Calculated properties

r2SCAN+rVV10 predicts that CuZn(110) on Mg-terminated magnesium diboride (0001) has an ideal work of separation of 2.48 J m-2, an adhesion work (no more than twice the surface energy of the metal) of 2.48 J m-2, a contact angle of 58 deg and an interlayer distance at the interface of 2.29 Å.
r2SCAN+rVV10 predicts that P21/m ZrTe3(001) on P-3m1 Nd2O2Se(01-11) (remark: this method failed a lab check: work of separation) has an ideal work of separation of 0.45 J m-2.
r2SCAN+rVV10 gives P4/mmm FeNi(001) on I-42m Cu2CdGeSe4(001) (remark: this method failed a lab check: work of separation) an ideal work of separation of 2.16 J m-2.
r2SCAN+rVV10 gives trigonal discandium carbide (0001) on a tetragonal PZT 50/50 (100) [perovskite (110)] substrate (remark: this method failed a lab check: work of separation) an ideal work of separation of 3.31 J m-2.
r2SCAN+rVV10 predicts that titanium nitride (001) on magnesium titanate (0001) (remark: this method failed a lab check: a work of adhesion's change between two substrates) has an ideal work of separation of 0.91 J m-2, an adhesion work (no more than twice the surface energy of the metal) of 0.91 J m-2 and a contact angle of 119 deg.
r2SCAN+rVV10 predicts that ruthenium(0001) on B-terminated vanadium diboride (0001) has an ideal work of separation of 4.98 J m-2, an adhesion work (no more than twice the surface energy of the metal) of 4.98 J m-2, a contact angle of 58 deg and an interlayer distance at the interface of 1.90 Å.
r2SCAN+rVV10 gives I41/amd TiO2(112) on P-4m2 InGaP2(112) [zincblende (110)] an ideal work of separation of 0.52 J m-2, a shortest interatomic distance across the interface of 1.65 Å and an interface dipole of 0.78 eV.
r2SCAN+rVV10 gives cubic LaCd(100) on a tetragonal praseodymium oxytelluride (102) substrate (remark: this method failed a lab check: work of separation) an ideal work of separation of 1.28 J m-2.
r2SCAN+rVV10 gives orthorhombic bismuth niobate (010) on a hexagonal sodium phosphide (0001) substrate an ideal work of separation of 1.36 J m-2, a shortest interatomic distance across the interface of 2.18 Å and an interface dipole of 0.81 eV.
r2SCAN+rVV10 gives cubic copper(100) on a cubic cesium lead fluoride (100) substrate (remark: this method failed a lab check: work of separation) an ideal work of separation of 0.53 J m-2.
r2SCAN+rVV10 predicts that Fm-3m LaBi(100) on P-4m2 AlInP2(112) [zincblende (110)] (remark: this method failed a lab check: work of separation) has an ideal work of separation of 0.77 J m-2.
r2SCAN+rVV10 predicts that Li(110) on YB-ended YB2(11−21) (aluminium diboride structure) has an ideal work of separation of 1.89 J m-2, an adhesion work (no more than twice the surface energy of the metal) of 1.10 J m-2, a contact angle of 0 deg and an interlayer distance at the interface of 1.46 Å.
r2SCAN+rVV10 gives P-4m2 Si3Ge(210) [diamond structure (310)] on P312 SrGeTeO6(11-20) an ideal work of separation of 2.96 J m-2, a shortest interatomic distance across the interface of 1.62 Å and an interface dipole of 0.28 eV.
r2SCAN+rVV10 predicts that Pbam PbZrO3(011) on I41/a BaMoO4(101) has an ideal work of separation of 0.88 J m-2, a shortest interatomic distance across the interface of 2.25 Å and an interface dipole of 1.11 eV.
r2SCAN+rVV10 gives tetragonal PZT 50/50 (110) [perovskite (100)] on an orthorhombic Sr₃P₄(110) substrate an ideal work of separation of 1.17 J m-2, a shortest interatomic distance across the interface of 2.39 Å and an interface dipole of 0.09 eV.
r2SCAN+rVV10 gives trigonal MgAl₂C₂(0001) on an orthorhombic barium metasilicate (001) substrate an ideal work of separation of 0.85 J m-2, a shortest interatomic distance across the interface of 1.90 Å and an interface dipole of 1.96 eV.